Calculated properties

solid Bi(C10H21O)3 (C10H21O has SMILES CC(C)C([O-])(C(C)C)C(C)C), molecular crystal, space group P21/c, 4 formula units per primitive cell
functional: r²SCAN-D4//rev-vdW-DF2
remark: the same calculation in rev-vdW-DF2 missed its lab check on differences between like compounds
sublimation energy excluding zero-point and thermal contributions: 145.9 kJ/mol
ΔH_subl at 298 K (est., static energy less 2RT): 140.9 kJ/mol
van der Waals (D4) contribution to the static-lattice sublimation energy: 107.0 kJ/mol

Al(C2H5)I* → AlI* + C2H5* on the Al/Cu-terminated η2-CuAl(001) surface, indexed with b < c < a
functional: RPBE//rev-vdW-DF2
activation energy from the adsorbed reactant: 0.74 eV

bare Ru(0001), O atom (bonded to C and Hf) of intact adsorbed Hf(OEt)4, coverage 0.63 per nm²
functional: r²SCAN+rVV10
O-C bond distance: 1.41 Å
O-Hf bond distance: 1.92 Å
vertical position with respect to the top non-H surface atom prior to adsorption: 3.9 Å

MoSi2 [I4/mmm], dissolved Pd, rich limits set by the pure elements or spontaneous vacancies, ignoring other compounds
functional: optB86b-vdW on r²SCAN geometries
remark: not checked against measurements; may not be converged with the cell's size; this route is in doubt
activation energy for interstitial diffusion at equilibrium under Mo-rich conditions, referenced to the most stable site: 5.40 eV
activation energy for interstitial diffusion at equilibrium under Si-rich conditions, referenced to the most stable site: 6.06 eV

bare Ir(111), band of the Zn-C stretch of CH2 bonded to C and Zn (one mode per cell) at the reacting site before the step ZnEt* → Zn* + Et* (earlier: ZnEt2 dissociates at its bond to Et), 1.0 nm² cell
functional: r²SCAN+rVV10
mean bond distance of the stretching bonds: 1.954 Å

GaAs [No. 216], phosphorus on the arsenic sublattice at the As-core 30° Shockley partial dislocation, Burgers vector 1/6⟨112⟩, line along ⟨110⟩, glide plane (111), core structure: glide set, with its core atoms paired along the line, one defect per 16.0 Å of line
functional: DFT (r2SCAN)
remark: this method missed its lab check in Si
dislocation binding energy for a Fermi level 0.1 eV above the valence band maximum, positive if attractive: 0.11 eV
dislocation binding energy for a Fermi level 0.65 eV above the valence band maximum, positive if attractive: 0.11 eV

clean amorphous Al2O3, N atom (in C4H12NSi; bonded to 2 C and Si, and to Al of the surface) of reacted SiMe3(NMe2) (split into C4H12NSi (on Al and O) and CH3 (on Al)), coverage 0.90 per nm²
functional: HSE06 ΔSCF on r²SCAN+rVV10 geometries
remark: its lab check passed, but had no case like this; one small patch, and a learned potential made the glass; other products may be lower
N 1s BE (vs. E_vac of the adsorbate-free surface, one-point calibration to experiment): 405.24 eV

single Cd atom on freestanding GaSe monolayer with one Se vacancy in the top Se layer
functional: HSE06+rVV10 on r²SCAN+rVV10 geometries
remark: the same calculation in r2SCAN+rVV10 missed its lab check
transition-state energy relative to the isolated atom, for passage through the sheet: 1.29 eV
transition-state energy for passing through the sheet, relative to an adatom on the pristine sheet: 1.47 eV

amorphous Ga2O3, nearest metal to an H on metal at an O vacancy holding one H (charge +1)
functional: r²SCAN ΔSCF
remark: not checked against measurements; a learned potential made the glass; some sites include a lasting rearrangement of the glass
Ga 2p ΔBE spread (1σ over the 24 selected sites that are Ga): 0.22 eV

low-density amorphous structure of InGaZnO4 at 4.75 grams per cubic centimetre, In atom (bonded to 5 O; to 6 O without the defect; 2.41 Å from the defect) at an O vacancy with one H 4.3 Å away (charge +1; as H on metal; the missing O was bonded to 2 In and 1 Ga; the metals nearest to the vacant site are Ga at 1.9 Å, In at 2.4 Å, In at 2.9 Å, Zn at 3.3 Å and Zn at 4.0 Å)
functional: DFT (r2SCAN)
remark: not checked against measurements; a learned potential made the glass; without the cell's charged background, about 0.2 eV higher per unit of positive charge; with the core hole its sign may differ
In 1s BE shift (initial state only) vs. mean In BE of the defect-free film: 0.47 eV
In 1s binding energy shift in the initial-state approximation, relative to the same atom without the defect: 0.08 eV

alpha-quartz GeO2 [P3121], Mg on Ge's site, net spin 4 μB at charge +2 and 3 μB at charge +1, in a metastable form at charge +2 and +1
functional: DFT (r2SCAN)
remark: the same atoms are lower as another defect; one charge would lose its carrier to a band; such values missed their lab check
effective phonon energy at charge +2, +2/+1 configuration coordinate: 18 meV
Franck–Condon energy EFC in final charge state +1, from the ground-state geometry of initial charge state +2: 0.65 eV
S (q = +1, from the q = +2 geometry): 19
effective phonon energy at charge +1, +2/+1 configuration coordinate: 22 meV
FWHM at 0 K of the luminescence from electron capture by a centre of charge +2: 0.42 eV

β-Si3N4(10-10) with 4.5 NH2/nm² and 4.5 NH/nm², band of the Hf-N stretch of N bonded to two C and Hf (mixed with the rock of CH3 bonded to N; 2 modes per cell) at the reacting site after the step N-H* + Hf(NMe2)4 → N-Hf(NMe2)3* + HNMe2, 1.3 nm² cell
functional: r²SCAN+rVV10
remark: such values missed their lab check in r2SCAN+rVV10; the product may have lower forms; less sure, as it couples to atoms that were held
harmonic band position averaged over modes with intensities as weights: 525 cm^-1
harmonic wavenumber after deuteration (H → D): 461 cm^-1

amorphous ternary oxide containing gallium and zinc in a mole ratio of 1 to 1, Ga atom (bonded to 4 O; 3.94 Å from the defect) at an O vacancy holding one H (charge -1; as H on metal; the missing O was bonded to 1 Ga and 2 Zn; nearest metals Zn at 1.5 Å, Zn at 2.1 Å, Ga at 2.7 Å, Ga at 2.9 Å and Ga at 3.4 Å)
functional: DFT (r2SCAN)
remark: such values missed their lab check; a learned potential made the glass; metals trap two of the electrons
⁷¹Ga quadrupole coupling constant (C_Q): 15.0 MHz
EFG asymmetry parameter η: 0.72

amorphous InGaZnO_x (In/Ga/Zn molar ratio 2/3/1), In atom (neighbours O at 2.05, 2.10, 2.14, 2.40 and 2.49 Å; nearest metal Ga at 3.15 Å; 2.13 Å from the defect) at an O vacancy holding one H (charge 0; as H on metal; the missing O was bonded to 2 In and 2 Ga; nearest metals Ga at 2.0 Å, In at 2.1 Å, Ga at 2.2 Å, In at 2.2 Å and Zn at 3.4 Å)
functional: HSE06 on r²SCAN geometries
remark: a learned potential made the glass; it may ionize in a larger cell; this form is never the stable one in HSE06
site-projected s spin magnetisation (PAW sphere): 0.026 electrons
p-orbital spin population in the atom's PAW sphere: 0.010 electrons
l = 2 spin population in the atom's PAW augmentation sphere: 0.003 electrons

an extra Ir atom in organosilicate glass (SiCOH) with CH2 as a quarter of its bridges, charge 0, mean over cells' lowest sites
functional: DD-PBE0 on r²SCAN geometries
remark: not checked against measurements; the glass is a bond-switching model; this method may prefer other sites
formation energy with μ_Ir set to the energy of an isolated Ir atom: -2.22 eV

InP [No. 216], iron on the indium sublattice at the In-core 30° Shockley partial dislocation, Burgers vector 1/6⟨112⟩, line along ⟨110⟩, glide plane (111), core structure: glide set, with its core atoms paired along the line, one defect per 16.7 Å of line
functional: DFT (r2SCAN)
distance between Fe and its closest neighboring atom at the core, charge +1: 2.31 Å
Löwdin atomic charge of Fe at the dislocation core (defect charge state +1): 0.94 e
Hirshfeld magnetic moment of Fe at the dislocation core in charge state +1: 3.36 μ_B
distance from the dislocation core center to the most stable site, q = +1: 0.8 Å
percentage excess in Voronoi volume, in the pristine core, at its preferred site in charge state +1: 5.0 %

a bilayer of SnSSe (Se-Sn-S from the bottom) on SnSSe (S-Sn-Se from the bottom) sliding from AbC AcB to AbC BaC stacking, sites lettered from the bottom, anions in capitals
functional: r²SCAN+rVV10
remark: not checked against measurements
line energy of a shear domain wall in the Frenkel-Kontorova model: 0.720 eV/nm
line energy of a tensile domain wall in the Frenkel-Kontorova model: 1.174 eV/nm
tensile domain wall thickness in the FK model: 6.29 nm

gaseous Si(iPr)F2, name: difluoro(isopropyl)silicon
functional: binary-encounter-Bethe (BEB) theory on G0W0 levels//ωB97X-D3(BJ)
remark: not checked against measurements
total electron-impact ionization cross section Q_ion(70 eV): 13.2 Å²
total electron-impact ionization cross section Q_ion(100 eV): 13.2 Å²
total electron-impact ionization cross section Q_ion(200 eV): 10.9 Å²
total electron-impact ionization cross section Q_ion(500 eV): 6.62 Å²
total electron-impact ionization cross section Q_ion(1000 eV): 4.07 Å²

clean bixbyite In2O3(111) surface, C atom (bonded to 3 H and N; 4.9 Å above the adsorbate-free surface's top heavy atom; one of 2 alike) of intact adsorbed Hf(NEtMe)4, coverage 0.56 per nm²
functional: HSE06 ΔSCF on r²SCAN+rVV10 geometries
remark: its lab check passed, but had no case like this
C 1s BE (vs. E_vac of the adsorbate-free surface, one-point calibration to experiment): 290.60 eV

non-crystalline Hf2Si2O5N2, reaction Si-O + H2 → Si-H + H-O of one molecule with one Si-O bond, at one 1.63 Å bond picked as typical, with the attacked Si bonded to 1 O and 3 N, and the leaving O to 2 Si at an angle of 132° to the bond
functional: PBE0-D3(BJ) on r²SCAN+rVV10 geometries
remark: barely checked against measurements; a learned potential made the glass; probably about 0.2 eV too low, to judge by coupled cluster on molecules; the search is unsure in glasses with a metal; the highest of 2 saddles; the attacked bond doesn't fully break; a higher saddle may lie on the way; the search may have missed a lower form
ETS (vs. free gas + empty glass): 2.20 eV
Ea (from the molecule's lowest state next to the bond): 2.45 eV

GaSb:Mg (F-43m, [Mg] = 1.1×10²¹ cm⁻³, 6.25% of the Ga sublattice), periodic array of neutral dopants, at the undoped r2SCAN+rVV10 lattice, no spin-orbit coupling
functional: DFT (r2SCAN)
remark: not checked against measurements
change in VBM energy due to doping, with the host atom cores as reference: 0.086 eV
spectral weight retained by the valence band edge: 97 %
Mg-projected weight of the valence-band edge: 0.5 %
energy shift of the bottom of the conduction band on doping, with the cores of the host atoms lined up: 0.159 eV
spectral weight retained by the conduction band edge: 86 %
Mg character of the CBM: 0.3 %

adsorbate-free W (110) facet, O atom (in CO; bonded to C, and to W of the surface; one of 2 alike) of the adsorbed product of the step Co(C5H5)(CO)* → Co(C5H5)* + CO* (earlier: CoCp(CO)2 dissociates at its bond to CO), coverage 0.88 per nm²
functional: RPBE ΔSCF on r²SCAN+rVV10 geometries
remark: its lab check passed, but had no case like this; the product may have lower forms
EB(O 1s) (EF = 0, calibrated to one experimental line): 531.04 eV

fluorinated monoclinic HfO2(001), with 7.6 bridging F per nm², C atom (bonded to 3 H and C; one of 2 alike) of intact adsorbed acetylacetone (enol), coverage 0.95 per nm²
functional: r²SCAN on r²SCAN+rVV10 geometries
remark: one of several forms of this termination; the surface is metastable, as it has a lower form
Q_Bader of C (ground state): -0.01 e
q_Bader(C) with the core hole (hole charge included): -1.12 e
ΔN_Bader of the adsorbate (core-hole state minus ground state, overestimates charge transfer): 0.08
spread of initial-state C 1s binding-energy shifts over like sites (maximum minus minimum): 0.20 eV

MnCl2(10-14), reaction Mn(THF)2* + 2 Cl* → Mn vacancy + MnCl2(THF)2(g) at a top Mn atom (originally bonded to 5 Cl), 1.58 nm² cell
functional: r²SCAN+rVV10
remark: not checked against measurements; a state may be metastable
energy to desorb the etch product: 2.44 eV

tetragonal SrTiO3 [I4/mcm], Al on Ti's site next to interstitial H, charge 0
functional: DFT (r2SCAN)
remark: such values missed their lab check
O 1s XPS binding energy shift from the pristine host (initial-state approximation, one atom 1.1 Å away from the defect center): 1.08 eV
O 1s XPS binding energy shift from the pristine host (initial-state approximation, one atom 1.7 Å away from the defect center): -0.12 eV
mean initial-state O 1s binding energy shift of 2 atoms at 2.2 Å from the defect centre, relative to the pristine crystal: -0.19 eV
O 1s XPS binding energy shift from the pristine host (initial-state approximation, one atom 2.6 Å away from the defect center): -0.15 eV
O 1s XPS binding energy shift from the pristine host (initial-state approximation, one atom 2.9 Å away from the defect center): -0.14 eV
O 1s XPS binding energy shift from the pristine host (initial-state approximation, one atom 3.1 Å away from the defect center): 0.05 eV

AlN, defect pair of Ga replacing Al and Li replacing Al, charge 0, spin 1, about Cs symmetry, nucleus: N with 3 Al at 1.89 to 1.92 Å and 1 Li at 2.21 Å, with the most spin
functional: PBEsol on HSE06 geometries
isotropic part of the nitrogen-14 hyperfine tensor: 6.44 MHz
nitrogen-14 anisotropic hyperfine parameter (A∥ − a)/2: 13.0 MHz
¹⁴N nuclear quadrupole coupling constant: 4.00 MHz
atomic spin population (Voronoi partitioning): 0.571 electrons

clean p(2×2)-reconstructed Si0.5Ge0.5(100) surface with asymmetric dimers, Sn atom (in C6H18N3Sn; bonded to 3 N, and to Ge of the surface) of reacted Sn(NMe2)4 (split into C6H18N3Sn (on Ge and Si) and C2H6N (on Si)), coverage 0.82 per nm²
functional: r²SCAN ΔSCF on r²SCAN+rVV10 geometries
remark: its lab check passed, but had no case like this; one random arrangement of the alloy; its calibration, in a metal, may not carry over; other products may be lower
Sn 3d5/2 BE (vs. E_vac of the adsorbate-free surface, one-point calibration to experiment): 491.33 eV

amorphous Al2O3 on amorphous InGaZnO4, O atom (bonded to 1 H at 0.97 Å, 1 Ga at 2.08 Å, 1 Zn at 2.23 Å and 1 In at 2.26 Å; bonded to the added H; 0.9 Å into the amorphous InGaZnO4 from the interface) at an O vacancy with added H and F (charge +2; 0.6 Å into the amorphous InGaZnO4 from the interface) in a stack
functional: PBEsol ΔSCF on HSE06 geometries
remark: atoms' shifts narrowly missed their lab check; one small model of the interface; includes a wider rearrangement of the stack; an unsure alignment
ΔEB(O 1s) relative to the same atom in the defect-free system: 2.09 eV
initial-state contribution to the O 1s core-level shift relative to the same atom without the defect: 1.44 eV
final-state contribution to the O 1s core-level shift relative to the same atom without the defect: 0.65 eV

Ga7AlAs8 [No. 216], interstitial Li atom, an ordered alloy
functional: DFT (r2SCAN)
Bader charge of the Li atom in charge state +1: 0.87 e

rutile SnO2, defect pair of In replacing Sn and In replacing Sn, in its lowest form at each charge
functional: HSEsol
remark: the pair may not be bound; not checked against measurements
minimum principal component of the elastic dipole tensor, charge state -2, Fermi level at the valence band maximum (positive for expansion): 12.5 eV
intermediate principal value of the elastic dipole tensor (positive = expansive) for charge state -2, Fermi level at the VBM: 13.1 eV
highest principal component of the elastic dipole tensor, P_max (charge state -2, Fermi level at the valence band maximum, positive for expansion of the host): 15.0 eV

HfZrO4 [Pc], Al on Zr's site next to W on Hf's site, polar orthorhombic phase, Hf and Zr in alternate (001) planes, charge -1, spin 1, about C1 symmetry, nucleus: Al with 6 O at 1.89 to 2.08 Å, part of the defect, 3.19 Å from the atom with the most spin
functional: DD-PBE0 on HSE06 geometries
remark: the isotropic part lacks core polarization
a_iso(²⁷Al): 11.6 MHz
b(²⁷Al) = (A∥ − A_iso)/2: 0.75 MHz

BN [F-43m], Cr on B's site, charge -1, spin 2, about Cs symmetry, nucleus: B with 4 N at 1.49 to 1.59 Å, 2.6 Å from the atom with the most spin, mean of 4 alike
functional: r²SCAN on HSE06 geometries
nuclear quadrupole coupling constant of ¹¹B: -0.61 MHz
atomic spin population (Voronoi partitioning): 0.027 electrons